Calculated properties

DFT (r2SCAN) gives Y4AsS3 (Pm-3m, #221) a Drude plasma frequency of 5.61 eV, a root-mean-square Fermi velocity of 8.41 ×10⁵ m/s and a resistivity–mean free path product (ρλ) of 13.4 ×10⁻¹⁶ Ω m². DFT (r2SCAN) predicts that MgPtAu2 (P4/mmm, #123) has a Drude plasma frequency of 5.42 eV, a root-mean-square Fermi velocity of 10.5 ×10⁵ m/s, a resistivity–mean free path product (ρλ) of 18.1 ×10⁻¹⁶ Ω m², a min. plasma freq. of 4.31 eV, an ω_p,max of 5.89 eV and a best-axis ρλ of 15.2 ×10⁻¹⁶ Ω m².